transition-state theory on PBEsol gives a single palladium adatom at the B-type step edge, with its triangular microfacet, on titanium (0001) (remark: the same calculation in r2SCAN+rVV10 missed its lab check on barriers; only a scale, as the barrier is under 3 kT) a per-path rate constant for hopping along the foot of the step at 25 °C of 7.9e+11 s⁻¹, a per-path rate constant for hopping along the foot of the step at 100 °C of 8.9e+11 s⁻¹, a per-path rate constant for hopping along the foot of the step at 250 °C of 1e+12 s⁻¹ and a per-path rate constant for hopping along the foot of the step at 400 °C of 1.1e+12 s⁻¹.